DFT results

Calculations on a substitutional Mn impurity at the Zr site (Mn_Zr) in monoclinic zirconia [P2_1/c] (charge -2, spin 5/2, about C1 symmetry, nucleus: O with 2 Zr at 1.98 to 2.07 Å and 1 Mn at 2.12 Å, 2.12 Å from the atom with the most spin) with r²SCAN on HSE06 geometries (remark: in a test radical the isotropic part was over 25% off the all-electron value) yield an isotropic ¹⁷O hyperfine coupling a of -8.70 MHz and an axial ¹⁷O hyperfine coupling b (A∥ = a + 2b) of -0.99 MHz.
Calculations on rock salt ZnO with Si on 2.08% of the cation sites and compensating vacancies on 2.08% of the cation sites (stress-free, one quasi-random Zn46SiO48 cell) with DFT (LDA) (remark: the same calculation in r2SCAN+rVV10 missed its lab check) yield an energy relative to the wurtzite phase of 177.8 meV per formula unit.
With r²SCAN+rVV10, we obtain for an m-HfO2 (001) slab in vacuum (P21/c, 6 cation layers) (1 Mg_Hf and 1 V_O in a bare 2×1 cell of 53 Å², dopants in the first subsurface cation layer) (remark: not checked against measurements) a mean effective coordination number of Mg of 4.9, a mean bond length of Mg of 2.007 Å, a mean Bader charge of Mg of 1.68 e, a shortest distance from Mg to O vacancy of 2.18 Å and a mean change in the bond vectors far from the dopants of 0.09 Å.
Calculations on N diffusion along the coincidence interface of Mo(110) with bcc Ta(110) (CSL-type match of 9:8 surface cells, in-plane rotation 19.5°, Ta strain 1.1% and 1.1%) with RPBE (remark: the same calculation in r2SCAN missed its lab check; an idealized interface; metastable, as the host can rebuild around the defect; the defect probably lies lower away from the interface; an atom of the conductor has entered the other material) yield an activation energy including any defect formation (along [-111]) of 1.33 eV, an activation energy including any defect formation (along [1-12]) of 1.36 eV, an activation energy in the easiest direction minus the bulk's of 0.64 eV and an activation energy in the easiest direction minus the bulk's, plus the segregation energy of -1.27 eV.
With r²SCAN+rVV10//rev-vdW-DF2, we obtain for the reaction Si3H8* → SiH3SiH2SiH2* + H* on Si-terminated NbSi2(10-12) precovered with 5.2 I per nm² (1.53 nm² cell) (remark: the same calculation in rev-vdW-DF2 missed its lab check on clean surfaces' barriers; the surface itself rearranges; the layer rearranges into a higher form than its reference, and a lower one may exist; any barrier to entering the layer is left out; no saddle, as the path falls straight to the products) an energy of the proposed path's top relative to the gas-phase reactant of -0.49 eV.
With HSE06 on r²SCAN geometries, we obtain for an In atom (bonded to 5 O; 3.18 Å from the defect) at interstitial H (charge +1; as a hydroxyl; nearest metals In at 2.6 Å, In at 2.7 Å, In at 2.8 Å, In at 2.9 Å and In at 2.9 Å) in amorphous In2O3 (remark: such values missed their lab check, which had only other elements; a learned potential made the glass) a quadrupole coupling C_Q of ¹¹⁵In of -329 MHz.
With DFT (r2SCAN), we obtain for a Zn atom (bonded to 4 O; 3.90 Å from the defect) at an O vacancy (charge 0; the missing O was bonded to 4 Zn; nearest metals Zn at 1.7 Å, Zn at 1.8 Å, Zn at 1.9 Å, Zn at 2.1 Å and Zn at 3.2 Å) in a-In-Zn-O (cation ratio In:Zn = 1:5) (remark: such values missed their lab check; a learned potential made the glass; it may ionize in a larger cell; the sign means little, as η is near 1) a quadrupole coupling C_Q of ⁶⁷Zn of 11.6 MHz and a field-gradient asymmetry η of 0.95.
Calculations on a La–La defect pair (La_Zr–La_Zr) in zircon (ZrSiO4) (charge -1, spin 1/2, about Cs symmetry, nucleus: La with 8 O at 2.29 to 2.53 Å, part of the defect, 2.41 Å from the atom with the most spin) with r²SCAN on HSE06 geometries yield a net spin on the atom (in its Voronoi cell) of 0.014 electrons.
Calculations on an O atom (bonded to 1 In, 2 Ga and 1 Zn; 3.79 Å from the defect) at interstitial H (charge -1; as a hydroxyl; nearest metals Ga at 2.2 Å, Zn at 2.4 Å, Zn at 2.5 Å, Ga at 2.5 Å and Zn at 2.6 Å) in amorphous In-Ga-Zn oxide (In:Ga:Zn = 1:2:1) with HSE06 on r²SCAN geometries (remark: such values missed their lab check; a learned potential made the glass; metals trap two of the electrons, and in HSE06 such forms are almost never as stable as charge +1; includes a lasting rearrangement of the glass) yield a quadrupole coupling C_Q of ¹⁷O of 3.10 MHz.
Calculations on the ligand transfer O* + CCl4 → O-CCl3* + Cl*, which hands Cl to a top Sc atom (originally bonded to 5 O) on clean bixbyite Sc2O3(111) (in-plane supercell area: 1.67 nm2) with rev-vdW-DF2//r²SCAN+rVV10 (remark: not checked against measurements) yield an adsorption energy before reaction (negative if bound) of -0.76 eV.
With r²SCAN on HSE06 geometries, we obtain for a La–H defect pair (La_Hf–H_i) in hafnon (hafnium silicate) (charge +1, spin 1/2, about C1 symmetry, nucleus: La with 8 O at 2.24 to 2.50 Å and 1 H at 2.64 Å, part of the defect, 4.79 Å from the atom with the most spin) (remark: the defect's images may have set the spin's place) a net spin on the atom (in its Voronoi cell) of 0.006 electrons.
With rev-vdW-DF2, we obtain for the reaction Ni(CH2CHCH2)(Cp)* → Ni(cyclo[CCHCHCHCH])(CH2CHCH2)* + H* on Al/Ni-terminated NiAl(110) precovered with 22.4 Ni per nm² (periodic surface cell of 0.94 square nanometres) (remark: this method missed its lab check on clean surfaces' barriers; the surface itself rearranges; the program warned about an electronic state; an adsorbate's ring lies on the surface, and has nearly left its metal; an adsorbed state may be short-lived; the barrier may be too high, as the path starts above the reactants' lowest state; only an estimate, as no saddle converged) an activation barrier from the adsorbed reactant of 1.01 eV.